{"formula": "SnZnPAs", "sg": "R3m", "case": "neutral Zn-on-P antisite defect, 28-atom cell, μi = μi(pure element)", "xc": "GGA-PBE", "formation energy [eV]": 0.75}
{"formula": "AlB2-type manganese diboride", "case": "neutral H in an interstitial position, 24-atom host supercell, Mn-rich regime", "xc": "GGA-PBEsol", "formation energy [eV]": 2.00}